Computed values

Q: What does PBE+D3(BJ) give for InSbTe3 (R3m, #160) (remark: doubtful)?
A: The D(E) averaged from about 0.2 eV below to about 0.2 eV above E_F is 0.171 states/eV per atom.

Q: What does rVV10 give for TaMoS4 (P-6m2, #187)?
A: The D(E) averaged from about 0.2 eV below to about 0.2 eV above E_F is 0.396 states/eV per atom.

Q: What does DFT (PBE) give for FeNiB (Fmmm, #69) (-3% biaxial strain parallel to (010), zero out-of-plane strain)?
A: The D(E) averaged from about 0.2 eV below to about 0.2 eV above E_F is 0.831 states/eV per atom, the spin polarization near the Fermi level is -7.80 %, the max. atomic spin moment m_s is 1.601 μB, the energy difference ΔE with respect to the unstrained lattice is 31.31 meV per atom and the half-trace of the in-plane stress tensor (compression negative) is -19.22 GPa.

Q: What does MACE-MPA-0 (machine-learned potential) give for RuCoNi (C2/m, #12) (+3% strain along [010], no Poisson relaxation)?
A: The energy difference ΔE with respect to the unstrained lattice is 11.48 meV per atom and the uniaxial stress σ (positive in tension) is 9.770 GPa.

Q: What does hybrid DFT (HSE06) give for Sc2Ge2Te5 (P-3m1, #164) ((0001) in-plane biaxial strain of +0.8%)?
A: The theoretical band gap is 1.06 eV.

Task: estimate the DFT (PBE) result for Ga7Te10 (R32, #155) ((0001) in-plane biaxial strain of -2%).
Answer: theoretical band gap 0.87 eV

Q: What does DFT (PBE) give for B2 MgAg (Pm-3m, #221) ((001) in-plane biaxial strain of +3%)?
A: The volumetric mass density is 5.761 g/cm3, the nearest-neighbor distance averaged over all atoms is 2.916 angstrom, the minimum first-shell distance around Mg is 2.916 angstrom, the longest center-to-vertex distance in the Mg coordination polyhedron is 2.916 angstrom and the strain perpendicular to the (001) plane is -3.043 %.
In experiments on unstrained MgAg (beta', Pm-3m), the density is 6.033 g/cm³ (single crystal, 300 K).

Q: What does PET-MAD-S 1.6 (machine-learned potential) give for BaAlSiH (P3m1) (-0.8% biaxial strain in the (0001) plane) (remark: without LO-TO splitting)?
A: The top zone-centre optical mode is 1290 cm^-1.